Computed values

| formula | space group | functional | formation energy [eV per atom] |
|---|---|---|---|
| NaSbTeS | #160 | r²SCAN+rVV10 | -0.63 |
| SrPt2Au3 | #191 | DFT (r2SCAN) | -0.48 |
| Tl2Ni2TeO6 | #12 | r²SCAN+U | -1.14 |
| Zn2Ga5Al2 | Ima2 | DFT (r2SCAN) | 0.10 |